DFT results

LuDyFe₄ (F4̄3m), -2.4% (001) biaxial strain by DFT-PBEsol -> V/N 14.2 Å^3/atom